Simulation summary

When orthorhombic AlNaK2O3 (space group Cmme, #67) is calculated with r2SCAN, the K phonon band center is 146 cm⁻¹, the Na phonon band center is 214 cm⁻¹, the Al phonon band center is 475 cm⁻¹ and the O phonon band center is 393 cm⁻¹.

We ran r2SCAN on cubic In2PdLi (space group Fm-3m, #225) and found that its Li phonon band center is 309 cm⁻¹, its Pd phonon band center is 96 cm⁻¹ and its In phonon band center is 105 cm⁻¹.

When sillimanite (Al2SiO5) is calculated with r2SCAN, the Al phonon band center is 449 cm⁻¹, the Si phonon band center is 607 cm⁻¹ and the O phonon band center is 539 cm⁻¹.

When alpha-PbO2 (space group Pbcn, #60) is calculated with r2SCAN, the mean phonon frequency is 301 cm⁻¹, the Debye temperature from the first moment of the phonon density of states is 577 K, the maximum phonon gap width Δω_max is 24 cm⁻¹, the vibrational zero-point energy is 55.9 meV per atom and the specific isochoric heat capacity c_v at T = 298 K is 0.255 J/(g K).

When trigonal CrIn2Te4 (space group P-3m1, #164) is calculated with r2SCAN+rVV10, the In phonon band center is 112 cm⁻¹, the Cr phonon band center is 152 cm⁻¹ and the Te phonon band center is 96 cm⁻¹.

We ran r2SCAN on M'-fergusonite TaEuO4 and found that its Eu phonon band center is 142 cm⁻¹, its Ta phonon band center is 182 cm⁻¹ and its O phonon band center is 444 cm⁻¹.

When monoclinic Sn2Zn2SbP3 (space group C2, #5) is calculated with r2SCAN+rVV10, the Zn phonon band center is 147 cm⁻¹, the Sn phonon band center is 135 cm⁻¹, the Sb phonon band center is 133 cm⁻¹ and the P phonon band center is 287 cm⁻¹.

We ran r2SCAN+rVV10 on C24H20BCs (space group I-42m) and found that its Cs phonon band center is 70 cm⁻¹, its B phonon band center is 824 cm⁻¹, its C phonon band center is 830 cm⁻¹ and its H phonon band center is 1649 cm⁻¹.